Calculated properties

trigonal ordered LiI0.5Cl0.5 (space group P3m1); HSE; computed minimum direct band gap: 5.01 eV
orthorhombic KCdTl (space group Imma); a learned potential, on a structure that the potential relaxed and DFT didn't; volume of the MLFF-optimized structure without DFT optimization: 30.19 Å³/atom; energy of formation ΔEf from a machine-learned interatomic potential at the geometry optimized with that potential rather than DFT: -0.079 eV/atom; MLIP energy above competing phases (MLIP-relaxed structure, no DFT relaxation): 47 meV/atom